the reaction Zr(C2H5)Cp2Cl* + H* → ZrCp2Cl* + C2H6* on Al-terminated D023-ZrAl3(110) was studied in r2SCAN+rVV10//rev-vdW-DF2 (remark: this method puts whole depositions too far uphill), where its reaction energy with each species adsorbed separately equals -0.78 eV.

Within rev-vdW-DF2, the reaction CH4* → CH3* + H* on Mo/Si-terminated tetragonal MoSi2(110) (remark: not checked against measurements) is found to have a reaction energy with each species adsorbed separately of 0.41 eV.

the reaction Rh(MeCp)(chd)* + H* → Rh(chd)* + MeCpH* on Rh(100) (MeCpH: 1-methylcyclopentadiene, chd: 1,3-cyclohexadiene) was studied in rev-vdW-DF2 (remark: this method puts whole depositions too far uphill; an adsorbed state has a lower form, perhaps behind a barrier), where its reaction energy with each species adsorbed separately equals -2.19 eV.

The reaction Si-O + CH3OH → Si-OCH3 + H-O of one molecule with one Si-O bond in methyl-terminated OSG (SiCOH) with Me/Si = 1.0 (Si<sub>22</sub>C<sub>22</sub>O<sub>33</sub>H<sub>66</sub> cell) (one bond chosen for product stability, 1.63 Å long, coordination 4 O at the attacked Si and 2 Si at the leaving O, angle at that O 128°) was studied in rev-vdW-DF2 on r2SCAN+rVV10 geometries (remark: the same calculation in r2SCAN+rVV10 missed its lab check on reaction energies; the glass is a bond-switching model), where its energy of the product minus that of the free molecule plus the empty glass equals -0.42 eV.

Within HSE06-D3(BJ)//r2SCAN+rVV10, the etch step (*O)SiF3 + H(g) → *OH + SiF3(g) (H• breaking the last Si-O back bond, from the O side; once the site has reacted with 1 HF) on α-quartz SiO2(0001) with 9.7 geminal silanols per nm² (1.44 nm² cell) (remark: not checked against measurements) is found to have an overall reaction energy (isolated reactants to isolated products) of 0.71 eV.

Within RPBE//rev-vdW-DF2, the reaction Zr(cyclo[CCHCHCHCH])Cl3* → ZrCl3* + cyclo[CCHCHCHCH]* on Si-terminated ZrSi2(021) (axes c < a < b) (remark: this method puts whole depositions too far uphill) is found to have a reaction energy with each species adsorbed separately of 0.01 eV.

Within rev-vdW-DF2, the reaction Ni(Cp)* + H* → Ni* + CpH* on Al-terminated NiAl(100) (remark: this method puts whole depositions too far uphill) is found to have a reaction energy with each species adsorbed separately of 0.09 eV.

The etch step *RuI + *I → RuI2(g) (the Ru is an adatom, and takes I from the terrace) on Ru(0001) with its terrace covered by 1.0 I per nm² (1.01 nm² supercell) was studied in r2SCAN+rVV10 (remark: not checked against measurements; the initial surface has a lower form; the open-shell product is less sure), where its ΔE<sub>rxn</sub> including desorption of the products equals 6.21 eV.

CHC(O)CC(CH)O(ads) → CHC(O)CCO(ads) + CH(ads) on Ir(100) was studied in RPBE//rev-vdW-DF2 (remark: not checked against measurements), where its reaction energy with each species adsorbed separately equals -0.16 eV.

Within r2SCAN+rVV10//rev-vdW-DF2, the reaction Pt(CH2CHCH2)* + O* → Pt(CH2CHCH)* + OH* on Pt(111) (remark: this method puts whole depositions too far uphill) is found to have a reaction energy with each species adsorbed separately of 0.25 eV.

The reaction Ge-Se + H2O → Ge-OH + H-Se of one molecule with one Ge-Se bond in GeSe<sub>2</sub> glass (for one representative 2.4 Å Ge–Se bond, attacked Ge coordinated by 4 Se, leaving Se by 2 Ge, Ge–Se–Ge angle 101°) was studied in rev-vdW-DF2 on r2SCAN+rVV10 geometries (remark: the same calculation in r2SCAN+rVV10 missed its lab check on reaction energies; a learned potential made the glass), where its energy of the product minus that of the free molecule plus the empty glass equals 0.54 eV.

The etch step (*Si)(*SiH)2SiF + H2O2(g) → (*SiH)2SiF(OH) + *Si(OH) (H2O2 breaking the Si-Si back bond) on hydrogen-terminated silicon (110) with one Si-H bond per top-layer atom (cell area 1.25 nm²) was studied in RPBE//r2SCAN+rVV10 (remark: not checked against measurements), where its E(product) − E(separated reactants) equals -3.88 eV.

The reaction P=O + HCl → P(Cl)-OH of one molecule with one P=O bond in B/P co-doped amorphous silica (3 B and 2 P per 14 Si, Si<sub>28</sub>B<sub>6</sub>P<sub>4</sub>O<sub>75</sub> supercell) (3-bond average, typical sites) was studied in rev-vdW-DF2 on r2SCAN+rVV10 geometries (remark: the same calculation in r2SCAN+rVV10 missed its lab check on reaction energies; the glass is a bond-switching model; many such bonds gave no path; at some sites it includes a lasting rearrangement of the glass), where its energy of the product minus that of the free molecule plus the empty glass equals 0.77 eV.

Within r2SCAN+rVV10//rev-vdW-DF2, the elementary step *SiI<sub>3</sub>CH<sub>2</sub>CHCH<sub>2</sub> → *SiI<sub>2</sub>CH<sub>2</sub>CHCH<sub>2</sub> + *I on the Ni/Si-terminated (010) facet of NiSi in the cell setting with b < a < c (remark: not checked against measurements) is found to have a reaction energy with each species adsorbed separately of -1.87 eV.

Within HSE06-D3(BJ)//r2SCAN+rVV10, the etch step (*Ge)(*GeF)(*Si)SiF + F(g) → (*GeF)(*Si)SiF2 + *Ge• (F• breaking the Si-Ge back bond, from the Si side) on Si<sub>0.5</sub>Ge<sub>0.5</sub>(100)-(2×1), with one F on each dimer atom (four-coordinate silicon site, initial bond distances 1.59 Å to fluorine, 2.36 Å to silicon, 2.39 and 2.47 Å to germanium, 1.22 nm² cell) (remark: not checked against measurements; its electronic state is in doubt; one random arrangement of the alloy) is found to have an E(product) − E(separated reactants) of -3.56 eV.

The ligand transfer F* + Al(C2H5)3 → C2H5* + AlF(C2H5)2, which hands C2H5 to a top Al atom (originally bonded to 6 F) on sixfold-coordinated site on the α-AlF<sub>3</sub> (01-12) surface (1.92 nm² supercell) was studied in RPBE//r2SCAN+rVV10 (remark: not checked against measurements; the product has a lower form), where its reaction energy from the most strongly bound state found to the separated products equals 1.67 eV.

CH<sub>3</sub>CH<sub>2</sub>CHC* dissociation to CH<sub>3</sub>CHCHC* + H* on the CoSi<sub>2</sub>(110) surface exposing both Co and Si was studied in optB88-vdW//rev-vdW-DF2 (remark: not checked against measurements), where its reaction energy with each species adsorbed separately equals 0.43 eV.

Within r2SCAN+rVV10//rev-vdW-DF2, surface reaction SiH<sub>3</sub>CH<sub>3</sub>* → CH<sub>3</sub>* + SiH<sub>3</sub>* over Si-terminated tetragonal WSi<sub>2</sub>(112) pre-covered by 12.9 O atoms per square nanometre (supercell area of 1.24 nm²) (remark: not checked against measurements; the surface itself rearranges; may include a further rebuilding of the surface) is found to have a reaction energy with each species adsorbed separately of 0.12 eV.

The ligand transfer F* + HCOOH → HCOO* + HF, which hands HCOO to a top In atom (originally bonded to 3 O and 3 F) on fluorinated bixbyite In2O3(111), with 3.4 F per nm² (1.78 nm² cell) was studied in rev-vdW-DF2//r2SCAN+rVV10 (remark: not checked against measurements; the ligand ends on another atom), where its overall reaction energy, separated reactants to separated products equals -0.40 eV.

Hf(NH<sub>2</sub>)Cl<sub>2</sub>* → Hf(HCl)(NH)Cl* on Hf/N-terminated HfN(100) was studied in RPBE//rev-vdW-DF2 (remark: this method puts whole depositions too far uphill), where its reaction energy with each species adsorbed separately equals 1.90 eV.

The etch step (*N)(*O)2Si(NH2) + HF(g) + HF(g) → (*N)(*O)SiF(NH2) + *OH + HF(g) (HF breaking the Si-O back bond, with a second HF as the proton's relay) on Si<sub>2</sub>N<sub>2</sub>O (amorphous, surface groups per nm²: 1.7 NH<sub>2</sub>, 3.4 OH, 3.4 NH) (central Si with r(Si–O) = 1.63, 1.64 Å and r(Si–N) = 1.71, 1.72 Å before reaction, scissile bond 1.63 Å, A<sub>cell</sub> = 1.18 nm²) was studied in r2SCAN+rVV10 (remark: not checked against measurements; its edge-sharing tetrahedra may be unusually reactive; one patch of a glass that a learned potential made; one site of one small amorphous model; the surface is metastable, as it has a lower form), where its overall reaction energy (isolated reactants to isolated products) equals -0.43 eV and its reaction energy ΔE<sub>r</sub> (free reactants to adsorbed products, desorption excluded) equals -1.16 eV.

bond scission in SiH<sub>2</sub>N(CH<sub>3</sub>)<sub>2</sub>* yielding SiHN(CH<sub>3</sub>)<sub>2</sub>* + H* on Si-terminated HfSi(210) (axes chosen so that b < c < a) was studied in RPBE//rev-vdW-DF2 (remark: not checked against measurements), where its reaction energy with each species adsorbed separately equals 0.08 eV.

Within optB88-vdW//rev-vdW-DF2, the dissociation of Mo(NH)(PF<sub>3</sub>)<sub>3</sub>* into Mo(NH)(PF<sub>3</sub>)<sub>2</sub>* and PF<sub>3</sub>* on Mo/N-terminated β-Mo<sub>2</sub>N(001) (remark: this method puts whole depositions too far uphill) is found to have a reaction energy with each species adsorbed separately of -0.02 eV.

the cleavage of adsorbed SiFCH₃ into adsorbed SiCH₃ and one F adatom on the Si-terminated (021) face of TiSi₂ in the C49 structure (lattice constants ordered a < c < b) was studied in r2SCAN+rVV10//rev-vdW-DF2 (remark: not checked against measurements), where its reaction energy with each species adsorbed separately equals -0.22 eV.

Ru(CH₃)Cl₃(a) → RuCl₃(a) + CH₃(a), RuAl(110), Al/Ru termination was studied in r2SCAN+rVV10//rev-vdW-DF2 (remark: this method puts whole depositions too far uphill; the slab's lower magnetic state isn't used), where its reaction energy with each species adsorbed separately equals 0.41 eV.

Within optB88-vdW//rev-vdW-DF2, N<sub>2</sub>H<sub>4</sub>(ads) → NH<sub>2</sub>NH(ads) + H(ads) on Mo(110) at a Cl precoverage of 5.3 nm⁻² (supercell area of 1.12 nm²) (remark: not checked against measurements; the layer rearranges into a higher form than its reference, and a lower one may exist) is found to have a reaction energy with each species adsorbed separately of -0.89 eV.

Within rev-vdW-DF2 on r2SCAN+rVV10 geometries, the reaction Si-O + NH3 → Si-NH2 + H-O of one molecule with one Si-O bond in amorphous Si<sub>44</sub>O<sub>66</sub> cell representing SiOₓ at x = 1.5 (for one representative 1.63 Å Si–O bond, attacked Si coordinated by 4 O, leaving O by 2 Si, Si–O–Si angle 156°) (remark: the same calculation in r2SCAN+rVV10 missed its lab check on reaction energies; the glass is a bond-switching model) is found to have an energy of the product minus that of the free molecule plus the empty glass of 0.92 eV.

Within rev-vdW-DF2, Si<sub>2</sub>H<sub>6</sub>* dissociation to 2 SiH<sub>3</sub>* on the Si termination of Mo<sub>3</sub>Si(110), precovered with 8.9 Cl per nm² (supercell area of 1.35 nm²) (remark: not checked against measurements; an adsorbed state may be short-lived; the layer rearranges into a higher form than its reference, and a lower one may exist) is found to have a reaction energy with each species adsorbed separately of 1.38 eV.

Within rev-vdW-DF2, the reaction Cu(hfac)(vtms)* → Cu(CF3C(O)CC(CF3)O)(vtms)* + H* on Al/Cu-terminated η2-CuAl(001) (axes b < c < a) (hfac: hexafluoroacetylacetonate, vtms: vinyltrimethylsilane, SiC5H12) (remark: this method puts whole depositions too far uphill) is found to have a reaction energy with each species adsorbed separately of 1.06 eV.

NH<sub>2</sub>* → NH* + H* on Al/Cu-terminated θ-CuAl<sub>2</sub>(101) was studied in r2SCAN+rVV10//rev-vdW-DF2 (remark: not checked against measurements), where its reaction energy with each species adsorbed separately equals 0.06 eV.

the reaction CH3* → CH2* + H* on Al-terminated γ-TiAl(110) precovered with 10.2 CH3 per nm² (supercell area of 1.37 nm²) was studied in optB88-vdW//rev-vdW-DF2 (remark: not checked against measurements; the surface itself rearranges; the layer rearranges into a lower form than its reference; the layer has a lower arrangement that the search missed; may include a further rebuilding of the surface), where its reaction energy with each species adsorbed separately equals -0.92 eV.

The etch step Cl2(g) → 2 Cl (each on 4 Ni) (Cl2 breaking its Cl-Cl bond) on bare Ni(100) (0.96 nm² cell) was studied in RPBE//r2SCAN+rVV10 (remark: not checked against measurements), where its E(product) − E(separated reactants) equals -3.96 eV.